Computed values

Crystal; Space group; System; Theory; B vibrational energy ħω (lowest of three modes, frozen host lattice) [meV]; ħω_2 of B in the frozen host (ω1 ≤ ω2 ≤ ω3) [meV]; Highest of the three localised-mode energies of boron (frozen host) [meV]
cubic TiC; Fm-3m; boron interstitial (B_i), lowest-energy site, B coordinated by 4 C and 4 Ti; r2SCAN meta-GGA; 85; 85; 85